Calculated properties

ZrTiS4 (P-3m1, No. 164), sheared by +3.6% between the [0001] and [1-100] axes | HSE (remark: doubtful: the step to a band edge, which was taken from another method's bands, may not hold here) | computed band gap 0.75 eV
Nb2ZrTiO8 (P-42m, No. 111) | SevenNet-l3i5+D3(BJ) (machine-learned potential) | energy of formation -2.77 eV per atom
CsCl-type rubidium chloride, +0.5% isotropic strain within the (110) plane | PBEsol+SOC | mean electron mass 0.36 electron masses [experiment: unstrained RbCl (Fm-3m): electron mass 1.03 m_e (polaron mass, cyclotron resonance)]
GeSi4C5 (Cm, No. 8) | GFN1-xTB (tight binding) | computed band gap 2.03 eV